First-principles data

At the DFT-PBEsol level, orthorhombic Pb3ZrSn2O9 (No. 65) shows an electron effective mass of 0.31 m_e.
At the DFT-HSE06 level, trigonal ordered Hg0.5Zn0.5S0.5Te0.5 (No. 156) (+1.5% biaxial strain in the (0001) plane) shows a theoretical band gap of 0.60 eV.